| Crystal | Symmetry | System | experiment | Functional | Remark | Result |
|---|---|---|---|---|---|---|
| GaAlAs2 | - | (11-20)-oriented film, parent-cubic {110} orientation, with a thickness of about 8 Å | - | PBE | - | ionization potential 5.12 eV |
| Cd3SeTe2 | Imm2, no. 44 | (010) facet, film 13.5 angstroms in thickness | - | LDA | - | electron affinity 4.48 eV |
| CdHgSeTe | P3m1, no. 156 | (11-20) facet, film 6.6 angstroms in thickness | - | LDA | - | mean distance to the nearest neighbour 2.620 Å; distance between the film's outermost nuclei 4.923 Å; shortest distance between two atoms 2.551 Å |
| zinc-blende CdTe | F-43m | Sb substituting for Te, 1 in 16 | undoped CdTe (zincblende, F-43m): band gap = 1.49 eV (298 K, direct) | HSE06+D3(BJ) | - | computed widest gap near the Fermi level 0.946 eV; computed gap between filled and empty levels 0.000 eV; net spin moment of the cell 1 μB; largest spin moment on one atom 0.160 μB |
| epsilon-FeSi | P213 | (001) surface, 11.2 Å film | - | rev-vdW-DF2 | doubtful | work function 4.81 eV |
| TaW | Cmmm, no. 65 | (010) facet, film 11.5 angstroms in thickness | - | PET-OMAD-S (machine-learned potential) | - | surface energy 2.97 J/m² |
| Ti4Nb3Al9 | P4/mmm | neutral Al-on-Ti antisite (site 3 of 3), 32-atom cell, from the pure elements | - | PBE | doubtful: it includes the strain energy of another functional's geometry | defect formation energy 0.59 eV |
| zinc-blende gallium bismide | - | (110) facet, film 6.7 angstroms in thickness | - | PBE | doubtful: it includes the strain energy of another functional's geometry | surface energy 0.33 J/m² |